Compound  Case  Method  Remark  Result
Ir(111)-(2×2) with 0.25 ML of O in fcc sites  C atom (bonded to 3 H and N; C-N 1.45 Å; one of 2 alike) of intact adsorbed Ta(NMe2)5, coverage 0.98 × 10¹⁴ cm⁻²  PBEsol ΔSCF on r²SCAN+rVV10 geometries  its lab check passed, but had no case like this; at best metastable, as a reacted form is lower  C 1s core-level binding energy (CLBE, Fermi-level reference, aligned to one measured peak) 284.79 eV
chlorine interstitial defect in a-In-Zn-O, In/Zn = 1/1  at a site where it rests at charge -1 as a chloride ion, with Cl bonded to In at 2.59 Å, Zn at 2.73 Å, Zn at 2.74 Å, In at 2.85 Å, Fermi level at the conduction band minimum, against ½Cl2  HSE06 (relaxed in HSE06)  a learned potential made the glass; not checked against measurements; one site in one model  defect formation energy E^f[X^q] for q = -1 -0.56 eV
methylated a-SiO₂ representing SiOCH, with surface densities of 2.8 nm⁻² for Si-CH₃ and 1.4 nm⁻² for OH  reaction APTES → C9H22NO3Si* + H* (by N-H scission, opening one of the surface's Si-O bonds; APTES = (3-aminopropyl)triethoxysilane), 1.45 nm² periodic slab, gas held at 10 Pa  transition-state theory on ωB97M-V//r²SCAN+rVV10  r2SCAN+rVV10 missed its lab check on sticking probabilities; one patch of a glass that a learned potential made; the product can fall back, so it assumes a further step that takes 1 s; the slab may have a lower form; with estimated vibrations  common logarithm of the net per-site reaction rate in s⁻¹ at 150 °C, competition from other reactions ignored -7.3; common logarithm of the net per-site reaction rate in s⁻¹ at 250 °C, competition from other reactions ignored -9.4; common logarithm of the net per-site reaction rate in s⁻¹ at 350 °C, competition from other reactions ignored -10.9; common logarithm of the net per-site reaction rate in s⁻¹ at 450 °C, competition from other reactions ignored -12.0
shorted MIM capacitor with a wurtzite AlN(0001) layer and SrNbO₃(001) electrodes (NbO₂ termination)  ferroelectric thickness 8 cation layers, mismatch strain applied to the cubic perovskite SrNbO₃, abrupt junctions, one domain  spin-polarized r²SCAN+rVV10 on geometries relaxed without spin  the same calculation in HSE06 missed its lab check; the electrode is strained by up to 5.7%; an electrode reconstructed  φ_Bn at the interface where P points from the electrode into the film 2.45 eV; n-type Schottky barrier with polarisation pointing towards the interface 2.08 eV; Φ_p (P pointing away from the interface) 2.47 eV; hole barrier Φ_h at the interface with positive bound polarization charge 2.84 eV